- SrMgGe (1 0 1) (space group Pnma): RPBE barrier to splitting gaseous NH3 in RPBE 0.34 eV, barrier to splitting adsorbed NH3 in RPBE 0.93 eV, transition-state energy for splitting NH3 in RPBE 0.34 eV, adsorption energy of whole NH3 in RPBE -0.59 eV, energy of NH3's fragments side by side in RPBE -0.85 eV
- TbNiGa2 (space group Cmcm): DFT-r2SCAN volume 17 Å³ per atom
- LiLa2MnO6 (space group P21/c): r²SCAN+U formation energy -2.8 eV per atom
- BeCo2O4 (space group Pnma): DFT-HSE06 theoretical band gap 3.6 eV
- YCuTe2 (space group P63mc): r²SCAN+rVV10 density 6.09 g/cm³, energy above competing phases 35 meV/atom, cohesive energy 4.41 eV/atom
- ScWReO8 (11-20) (space group P3m1): r²SCAN+rVV10 semilocal electron affinity 4.58 eV, semilocal ionisation energy 8.12 eV
- La2PdAu (space group Amm2): DFT-r2SCAN formation energy -0.9 eV per atom
- Mg5Ni3Si4 (space group Pm): DFT (LDA) net magnetic moment 0.0 μB per atom
- WAl12 (space group Im-3), compare: mixture: DFT (LDA) volume in LDA 16.12 Å³ per atom, formation energy in LDA -0.080 eV per atom
- AcCuSi (space group P63/mmc): DFT-PBEsol volume 22 Å³ per atom
- H–Si(NH)(O)–O–Si–Br dimers at +2% strain: DFT-PBE strain and crowding energy 0.64 eV per dimer
- MnGaGe (space group P4/nmm): DFT-r2SCAN volume 16 Å³ per atom
- MgHgBi (space group Pnma): DFT-r2SCAN volume 27 Å³ per atom
- CsBaPtAu (0 0 1) (space group P21/m): DFT-PBE surface energy 0.1 J/m²
- BaLa3Sn2 (0 0 1) (space group P4/nmm): DFT-PBE surface energy 0.3 J/m²
- SrGeF6 (space group R-3m): r²SCAN, with faces that a learned potential relaxed and DFT didn't formation energy of a 5 nm particle, from slabs that a learned potential relaxed and DFT didn't -3.290 eV per atom